First-principles data

* Pd₃In (Pm3̄m): r2SCAN states at Fermi level 0.747 per eV per atom
* Sc₂B (R3̄m): r2SCAN lowest plasma frequency of any direction 1.84 eV, highest plasma frequency of any direction 2.97 eV, root-mean-square Fermi velocity 1.91 10⁵ m/s, resistivity times mean free path 15.8 10⁻¹⁶ Ω m², resistivity times mean free path, along the best axis 12.9 10⁻¹⁶ Ω m², resistivity times mean free path, along the worst axis 29.4 10⁻¹⁶ Ω m²
* ThAl₃ (P6₃/mmc): r2SCAN+rVV10 density 6.17 g/cm³, energy above competing phases -35 meV/atom, cohesive energy 4.82 eV/atom, states at Fermi level 0.55 per eV per atom [observed: density 6.141 g/cm³ (X-ray density)]
* K₃Na₂InO₄ (P2₁/c): r2SCAN net moment 0.0 μB per atom
* Ca₂HfTiO₆ (P2₁/c): r2SCAN computed least direct gap 3.47 eV
* B-Ta2O5 (C2/c): r2SCAN+rVV10 density 8.87 g/cm³, energy above competing phases -131 meV/atom, cohesive energy 7.55 eV/atom [observed: Ta2O5 (orthorhombic): density 8.02 g/cm³ (theoretical density); Ta2O5 (phase not stated): cohesive energy 7.16 eV per atom (atomization enthalpy at 298 K, from measured heats, thermochemical cycle)]
* MgGa (Cmcm), element: H: r2SCAN mean binding energy of H in the voids -0.03 eV per atom, swelling on filling with H 26.5 %, H atoms taken up per formula unit 2, energy above rivals once filled with H 130 meV per atom
* β-BiI: r2SCAN+rVV10 energy of formation -0.3 eV per atom [observed: formation enthalpy -13.33 kcal/mol, or -0.289 eV/atom (298 K)]
* LuBO₃ (P6₃22): r2SCAN density 6.83 g/cm³, energy above competing phases 34 meV/atom, cohesive energy 7.11 eV/atom [observed: LuBO3 (phase not stated): density 6.9 g/cm³]
* Rb₂PdP₂ (Cmcm): HSE06 computed band gap 1.8 eV
* SrZn3ZrN4 (P42/m): r2SCAN with independent particles and HSE06's gap, at long wavelengths long-wave birefringence by independent particles 0.060, long-wave refractive index by independent particles 2.49
* MgBe2Br6 (Pmm2): r2SCAN, of the electrons alone birefringence 0.065, refractive index 1.777
* Mg2Si (Pnma): r2SCAN density 2.17 g/cm³, energy above competing phases 89 meV/atom, cohesive energy 2.81 eV/atom, states at Fermi level 0.12 per eV per atom [observed: Mg2Si (antifluorite, Fm-3m): density 1.99 g/cm³]
* Cu₂MgTiS₄ (P4̄2m), temperature: 300: Boltzmann equation in PET-MAD, on a structure that the potential relaxed and DFT didn't share of the lattice thermal conductivity that is tunnelling between modes at 300 K by the Boltzmann equation in a learned potential 2 %, share of the heat-carrying phonons' scattering that is by four-phonon collisions at 300 K by the Boltzmann equation in a learned potential 11 %, free path beyond which half of the heat is carried at 300 K by the Boltzmann equation in a learned potential 103.1 nm
* Cs2PdBr6 (P-3m1): rev-vdW-DF2 net moment 0.0 μB per atom
* WCoP₂ (P6₃/mmc): r2SCAN, for the best-conducting or the mean polarisation photon energy at which transitions between bands give an ε2 of 1 for the best-conducting or the mean polarisation 0.70 eV, energy of the lowest plasmon for the best-conducting or the mean polarisation 23.37 eV